First-principles data

1. (001)-(2×1) surface of Si₀.₅Ge₀.₅ strained to silicon (−2.0%), hydrogen-terminated away from the reaction site, reaction Ge2H6(g) → GeH3* + GeH3* (dissociative adsorption) at the two atoms of one dimer (bare Ge and bare Ge), lateral cell area of 2.36 nm²: rev-vdW-DF2//r2SCAN+rVV10 (remark: r2SCAN+rVV10 missed its lab check on barriers; one random arrangement of the alloy) Ea from the adsorbed state 0.96 eV, transition-state energy relative to the separated reactants 0.51 eV, overall energy barrier (largest rise from any state to a later one) 0.96 eV
2. amorphous SiO₂ with 4.1 OH per 100 Å² of surface, reaction C4H10O3P* + H* → BuPO3H2 at a full inhibitor layer of butylphosphonic acid (bound by BuPO3H2 + OH* → PC4H10O3* + H2O; 3.4 per nm²), slab cell with a surface area of 1.45 nm²: optB88-vdW//r2SCAN+rVV10 (remark: r2SCAN+rVV10 missed its lab check on layers' densities and losses; one patch of a glass that a learned potential made; the slab has a lower form) activation energy 2.03 eV
3. clean Si(001)-(2×1) under +1.5% biaxial strain, reaction S (adatom) + Si (top layer) → S (top layer) + Si (adatom) (an adatom's exchange into the top layer), lateral cell area of 2.44 nm²: r2SCAN+rVV10 (remark: not checked against measurements; a bare dimer is flat rather than buckled in some state; a higher saddle may lie on the way; a structure isn't fully relaxed; its electronic state is in doubt; on this stretched face a flat dimer may be lower; the path was followed in a higher electronic state) activation barrier 1.88 eV, activation energy for the back reaction 0.68 eV
4. amorphous HfO₂ surface with an F coverage of 6.7 nm⁻², ligand transfer F* + SiHCl(CH3)2 → Cl* + SiHF(CH3)2, which hands Cl to a top Hf atom (originally bonded to 5 F and 1 O), A = 1.19 nm² per surface cell: ωB97M-V//r2SCAN+rVV10 (remark: r2SCAN+rVV10 missed its lab check on barriers; a higher saddle may lie on the way; one patch of a glass that a learned potential made; the barrier may be largely the molecule's release from another site; the surface is metastable, as it has a lower form) Ea from the adsorbed state 1.07 eV, transition-state energy relative to the separated reactants -0.01 eV, ETS − E_products(ads) 0.81 eV, highest overall barrier between any state and a later state, with the desorption step counted 1.07 eV